{"compound": "OH-terminated a-WO3 (4.1 OH/nm²) as a model for tungsten native oxide", "system": "reaction O-H* + MoO2Cl2 → O-MoO2Cl* + HCl, supercell area of 1.46 nm²", "method": "HSE06-D3(BJ)//r2SCAN+rVV10", "remark": "not checked against measurements; one patch of a glass that a learned potential made", "reaction energy (from the separated reactants to the separated products, with the surface annealed) [eV]": -0.28}
{"compound": "reaction Al(N(CH3)2)(CH3)2* → Al(N(CH3)2)(CH3)* + CH3* on Mo(110)", "method": "RPBE//rev-vdW-DF2", "remark": "this method puts whole depositions too far uphill", "reaction energy (each species adsorbed separately) [eV]": -0.53}
{"compound": "dissociation of adsorbed SiHCl into SiH* and Cl* on Si-terminated CoSi2(111)", "method": "RPBE//rev-vdW-DF2", "remark": "not checked against measurements", "reaction energy (each species adsorbed separately) [eV]": 0.05}
{"compound": "dissociation of adsorbed SiFI2 into adsorbed SiI2 and an adsorbed F atom on Ni-terminated δ-Ni2Si(100) (axes b < a < c)", "method": "rev-vdW-DF2", "remark": "not checked against measurements; a bond is so stretched that an adsorbate may be little more than its pieces", "reaction energy (each species adsorbed separately) [eV]": 0.55}
{"compound": "cyclo[C(CH2CH3)(O)CHCHCHCH](ad) → C5H4Et(ad) + O(ad) on iridium (211)", "method": "rev-vdW-DF2", "remark": "not checked against measurements", "reaction energy (each species adsorbed separately) [eV]": -0.94}
{"compound": "methylated amorphous SiO2 with 2.8 Si-CH3/nm² and 1.4 OH/nm² (model of SiOCH)", "system": "reaction CF3COOH → C2HO2F3(CH3)* (in which the surface's Si-C bond parts, with what it took from the surface in brackets), supercell area of 1.45 nm²", "method": "optB88-vdW//r2SCAN+rVV10", "remark": "not checked against measurements; one patch of a glass that a learned potential made; the slab may have a lower form", "reaction energy (from the separated reactants to the adsorbed products) [eV]": -1.59}
{"compound": "the reaction Ti(CH3CH(CH3)O)4* + H* → Ti(CH3CH(CH3)O)3* + CH3CH(CH3)OH* on Al-terminated γ-TiAl(110)", "method": "RPBE//rev-vdW-DF2", "remark": "this method puts whole depositions too far uphill", "reaction energy (each species adsorbed separately) [eV]": 0.47}
{"compound": "TiN(111) capped by 1 ML O in the next-layer N positions, with one in three O bearing H", "system": "reaction O-H* + MoO2Cl2 → O-MoO2Cl* + HCl, supercell area of 0.93 nm²", "method": "rev-vdW-DF2//r2SCAN+rVV10", "remark": "not checked against measurements", "reaction energy (from the separated reactants to the adsorbed products) [eV]": -0.69, "reaction energy (from the separated reactants to the separated products) [eV]": -0.23, "desorption energy of the gaseous product [eV]": 0.47}
{"compound": "c-[C(C(CH2)(CH3))CHCHC(CH3)CHCH]* + O* → c-[C(C(CH)(CH3))CHCHC(CH3)CHCH]* + OH* on Ru(10-11)", "method": "optB88-vdW//rev-vdW-DF2", "remark": "not checked against measurements", "reaction energy (each species adsorbed separately) [eV]": 0.40}
{"compound": "a-HfO2 with a surface OH coverage of 6.7 per nm²", "system": "reaction O-H* + Ru(EtCp)2 → O-Ru(EtCp)* + EtCpH (Ru(EtCp)2 = bis(ethylcyclopentadienyl)ruthenium) at a full inhibitor layer of trimethoxy(propyl)silane (bound by Si(nPr)(OMe)3 + H* → SiC5H13O2* + CH4O; 2.5 per nm²), less one molecule per cell,, supercell area of 1.19 nm²", "method": "r2SCAN+rVV10", "remark": "not checked against measurements; a surface atom is drawn up, over an unknown barrier; one patch of a glass that a learned potential made", "reaction energy (from the separated reactants to the adsorbed products) [eV]": 1.64}
{"compound": "the reaction SiHF3* → SiHF2* + F* on Ni/Si-terminated NiSi(111)", "method": "r2SCAN+rVV10//rev-vdW-DF2", "remark": "not checked against measurements", "reaction energy (each species adsorbed separately) [eV]": -1.04}
{"compound": "surface reaction SiBrCl3(a) → SiBrCl2(a) + Cl(a) on the Si termination of TiSi(210) (unit cell axes b < c < a)", "method": "r2SCAN+rVV10//rev-vdW-DF2", "remark": "not checked against measurements", "reaction energy (each species adsorbed separately) [eV]": -1.63}